Ag3Pd3Sn2 [P-6m2] was studied in MACE-MPA-0 (machine-learned potential), where its lowest zone-centre optic mode frequency (negative when imaginary) equals 32.38 cm-1.
matlockite-type BaFCl [#129] (under an applied pressure of 1.5 GPa) was studied in PBE, where its hole effective mass (harmonic mean over directions) equals 1.582 m_e.
Within HSE06, cubic perovskite PbZrO$_{3}$ is found to have a computed band gap E$_{g}$ of 3.48 eV.
PdCoSe$_{2}$ [#166] was studied in PET-OMat-S (machine-learned potential) (remark: without LO-TO splitting), where its highest-frequency Γ mode without LO–TO splitting equals 269 cm-1.
Within Stillinger-Weber (force field), Cd$_{2}$Hg$_{3}$S$_{3}$Se$_{2}$ [#160] is found to have a compression modulus of 59 GPa.
Within rigid-ion Morse (force field), MgZnAl$_{4}$O$_{8}$ [#216] (-3% uniaxial deformation along [001]) is found to have a strain-induced change in total energy of 3.278 meV per atom and a uniaxial normal stress (compression negative) of -3.576 GPa.
HfZr$_{2}$TiO$_{8}$ [#25] was studied in r2SCAN (remark: doubtful: it includes the strain energy of another functional's geometry), where its E$_{f}$ equals -3.56 eV per atom.
A two-dimensional structure of MoS$_{2}$ was studied in PET-OMAD-S (machine-learned potential), where its lowest zone-centre optic mode frequency (negative when imaginary) equals 265.6 cm-1.
Within r2SCAN+D3(BJ), TlInSSe [P4/mmm] is found to have an average DOS within approximately ±0.2 eV of the Fermi level of 0.473 states/eV per atom and an average band velocity magnitude at E$_{F}$ of 7.452 10⁵ m/s.
Within PBE, Ca$_{2}$SnO$_{4}$ [#55] (remark: doubtful) is found to have a hole effective mass (harmonic mean over directions) of 2.017 m_e.
CdI2-type MgBr2 [P-3m1] was studied in PBEsol+D3, where its G$_{VRH}$ equals 15.51 GPa, its modulus of elasticity (Hill average) equals 38.87 GPa, its C$_{11}$ equals 68.00 GPa, its C$_{12}$ equals 18.74 GPa and its C$_{13}$ equals 11.28 GPa.
Hf$_{4}$Ni$_{3}$P$_{8}$ [#115] (keeping the Ti$_{4}$Ni$_{3}$P$_{8}$ lattice) was studied in PBEsol, where its average DOS within approximately ±0.4 eV of the Fermi level equals 0.342 states/eV per atom.
Within PBE, HfZr$_{2}$N$_{3}$ [#164] (+0.75% uniaxial deformation along [0001]) is found to have an a-axis length of 3.226 Å, a length of lattice vector c of 8.001 Å, a ρ of 9.278 g/cm³, an average nearest-neighbor distance of 2.273 Å, a shortest Zr–neighbor distance in the first coordination shell of 2.288 Å and a maximum first-shell bond length around zirconium of 2.327 Å.
Within PBE, LiOsGe$_{2}$O$_{6}$ [#225] is found to have a lowest zone-centre optic mode frequency (negative when imaginary) of -252.9 cm-1.
Within rev-vdW-DF2, CdPbO$_{2}$ [#99] (under an applied pressure of 3 GPa) is found to have a V/N of 16.3 Å3/atom.
Within PET-OMAD-S (machine-learned potential), AgI [Fm-3m] is found to have a speed of sound (longitudinal, polycrystalline) of 2.851 km/s, a transverse elastic wave velocity in the polycrystal of 1.305 km/s and a θ$_{D}$ from elastic constants of 146.3 K. Measurements on AgI (phase not stated) find a longitudinal speed of sound of 2.29 km/s (298 K), a transverse speed of sound of 0.88 km/s (298 K) and a Debye temperature of 134 K.